Q: What does ωB97M-V//ωB97X-D3(BJ) give for gaseous HC3N (name: cyanoacetylene)?
A: The C 2p contribution to the orbital from which the electron is removed in vertical ionisation is 71 %, the N 2p contribution to the orbital from which the electron is removed in vertical ionisation is 26 % and the rms radius of the hole orbital for vertical ionization is 1.8 Å.

Q: What does PBE0-D3(BJ) give for the gas-phase reaction GaPhCl2 → GaCl2 + Ph (remark: not checked against measurements)?
A: The reaction enthalpy for bond cleavage at 298 K is 346.8 kJ mol⁻¹ and the entropy of reaction at 298 K and 1 bar is 186 J/(mol K).

Q: What does RPBE at r2SCAN's lattice give for F_{O}–Si_{Hf} in monoclinic HfO₂ (charge +1, at a 3-fold site of O, C1 symmetry, atom: the defect's Si, with 5 O as neighbours)?
A: The largest wavenumber from the one-atom partial Hessian (rest of the lattice frozen) is 525 1/cm.

Task: estimate the r2SCAN meta-GGA result for Mg5Ga2 in Ibam (r2SCAN structure, axes c < a < b).
Answer: ballistic conductance per unit area across the (001) plane 0.475 ×10¹⁵ S/m², ballistic conductance per unit area across the (100) plane 0.449 ×10¹⁵ S/m², ballistic conductance per unit area across the (010) plane 0.486 ×10¹⁵ S/m², ballistic conductance per unit area across the (110) plane 0.475 ×10¹⁵ S/m², ballistic conductance per unit area across the (101) plane 0.478 ×10¹⁵ S/m² and ballistic conductance per unit area across the (011) plane 0.476 ×10¹⁵ S/m²